Computed values

We ran r2SCAN meta-GGA on WRe2Os2C2 (#194) and found that its rigidity modulus is 278 GPa and its Young's modulus E is 681 GPa. When Li4CaSeI4 (I4/mmm) is calculated with r2SCAN meta-GGA, the rigidity modulus is 14 GPa and the Young's modulus E is 33 GPa. When Li11TiP5 (Cm) is calculated with r2SCAN meta-GGA, the rigidity modulus is 34 GPa and the Young's modulus E is 80 GPa. When MgZnSnSiAs4 (#82) is calculated with r2SCAN+rVV10, the rigidity modulus is 32 GPa and the Young's modulus E is 83 GPa. We ran r2SCAN meta-GGA on Ti4NiSi (#124) and found that its rigidity modulus is 54 GPa and its Young's modulus E is 143 GPa. When Mg6Ti8N7 (P-3m1) is calculated with DFT (PBEsol), the rigidity modulus is 75.8 GPa and the Young's modulus E is 185 GPa. When Be4SiN4 (Pmm2) is calculated with r2SCAN meta-GGA, the rigidity modulus is 199 GPa and the Young's modulus E is 465 GPa. We ran r2SCAN meta-GGA on Nb6VGe (#200) and found that its rigidity modulus is 83 GPa and its Young's modulus E is 215 GPa. When Rh3Te8 (#10) is calculated with r2SCAN meta-GGA, the rigidity modulus is 36 GPa and the Young's modulus E is 90 GPa. When V3GaC (Cmcm) is calculated with r2SCAN meta-GGA, the rigidity modulus is 93 GPa and the Young's modulus E is 240 GPa. When nickel(II) tungstate (NiWO4) (#109) is calculated with r2SCAN+U, the rigidity modulus is 81 GPa and the Young's modulus E is 213 GPa. When MgHgZn2Te4 (#121) is calculated with r2SCAN+rVV10, the rigidity modulus is 18 GPa and the Young's modulus E is 47 GPa. When TiTa2Co9 (P-3m1) is calculated with r2SCAN meta-GGA, the rigidity modulus is 79 GPa and the Young's modulus E is 213 GPa. When V3Fe4Ga (#229) is calculated with r2SCAN meta-GGA, the rigidity modulus is 74 GPa and the Young's modulus E is 186 GPa. When ZnMoN2 (#160) is calculated with r2SCAN meta-GGA, the rigidity modulus is 117 GPa and the Young's modulus E is 304 GPa. When C14 zirconium dialuminide is calculated with DFT (PBEsol), the rigidity modulus is 94 GPa and the Young's modulus E is 224 GPa.